PBEsol run on RuAl [Pm-3m], ledge along [011] on the (100) surface terminated by the Al layer, unreconstructed, one layer high, from the vicinal (5 -1 1) surface with terraces 10.5 Å wide, third lowest-energy edge termination in PBEsol at midway chemical potentials, whose least coordinated atom is Al with 7 neighbours, with 1 fewer Al atom per period than the crystal and its terraces would have, mean over the Ru atoms with 13 neighbours within 3.09 Å finished: outward displacement from the bulk site (normal to the vicinal surface) = 0.07 Å, mean change in its bond lengths from the bulk = -0.4 %, centre of its occupied d states (relative to the Fermi level) = -2.34 eV
PBEsol run on NiAl [Pm-3m], [1-11] step on the (110) surface, unreconstructed, one layer high, from the vicinal (5 4 -1) surface with terraces 10.5 Å wide, for the Ni atom with 12 neighbours within 2.98 Å finished: outward displacement from the bulk site (normal to the vicinal surface) = 0.05 Å, mean change in its bond lengths from the bulk = 0.3 %, centre of its occupied d states (relative to the Fermi level) = -2.12 eV
PBEsol run on CoSi2, {100}-microfaceted close-packed step (A step) on the (111) surface, fluorite structure, unreconstructed, terrace ending in a whole Si-Co-Si layer, one layer high, from the vicinal (223) surface with terraces 15.2 Å wide, third lowest-energy edge termination in PBEsol at midway chemical potentials, whose least coordinated atom is Co with 4 neighbours, with 1 fewer Si atom per period than the crystal and its terraces would have, mean over the Si atoms with 6 neighbours within 2.76 Å finished: outward displacement from the bulk site (normal to the vicinal surface) = -0.14 Å, mean change in its bond lengths from the bulk = -2.1 %
r²SCAN run on Ru [P6_3/mmc], (01-12) surface plane, 15.8 Å slab, relaxed in the 1×1 cell, cut between atomic planes 0.53 Å apart, for the Ru atom 1.42 Å below the outermost atom finished: outward displacement from the bulk site = 0.01 Å, lateral displacement from the bulk site = 0.02 Å, Bader charge = -0.01 e, shortest Ru-Ru distance = 2.594 Å
r²SCAN run on TaN [P-6m2], (0001) surface plane, WC-type structure, 17.3 Å slab, relaxed in the 1×1 cell, cut between atomic planes 1.44 Å apart, with Ta outermost on one side and N on the other, on the side cut with Ta outermost, for the outermost Ta atom (remark: r2SCAN probably overstates the clean faces' magnetism) finished: outward displacement from the bulk site = 0.00 Å, lateral displacement from the bulk site = 0.00 Å, Bader charge = 0.77 e, shortest Ta-N distance = 2.243 Å
PBEsol run on Cu [Fm-3m], step along [010] on the (100) surface, unreconstructed, one layer high, from the vicinal (701) surface with terraces 12.5 Å wide, mean over the Cu atoms with 8 neighbours within 3.03 Å finished: outward displacement from the bulk site (normal to the vicinal surface) = -0.05 Å, mean change in its bond lengths from the bulk = -1.0 %, centre of its occupied d states (relative to the Fermi level) = -2.46 eV
r²SCAN run on TiN [Fm-3m], (311) surface plane, 15.3 Å slab, relaxed in the 1×1 cell, cut between atomic planes 0.64 Å apart, with N outermost on one side and Ti on the other, on the side cut with Ti outermost, for the outermost Ti atom (remark: r2SCAN probably overstates the clean faces' magnetism) finished: outward displacement from the bulk site = -0.18 Å, lateral displacement from the bulk site = 0.09 Å, Bader charge = 1.23 e, shortest Ti-N distance = 1.986 Å, atomic magnetic moment = 0.49 μB
PBEsol run on Mo [Im-3m], [-111] step on the (211) surface, unreconstructed, one layer high, from the vicinal (734) surface with terraces 15.5 Å wide, mean over the Mo atoms with 8 neighbours within 3.25 Å finished: outward displacement from the bulk site (normal to the vicinal surface) = -0.18 Å, mean change in its bond lengths from the bulk = -2.8 %, centre of its occupied d states (relative to the Fermi level) = -2.20 eV
PBEsol run on NiSi2, type-B ledge (close-packed, with a triangular microfacet as its riser) on the (111)-oriented surface, fluorite structure, unreconstructed, terrace ending in a whole Si-Ni-Si layer, one layer high, from the vicinal (221) surface with terraces 11.0 Å wide, third lowest-energy edge termination in PBEsol at midway chemical potentials, whose least coordinated atom is Si with 4 neighbours, with 1 more Si atom per period than the crystal and its terraces would have, for the Ni atom with 6 neighbours within 2.80 Å finished: outward displacement from the bulk site (normal to the vicinal surface) = -0.14 Å, mean change in its bond lengths from the bulk = -1.9 %, centre of its occupied d states (relative to the Fermi level) = -2.88 eV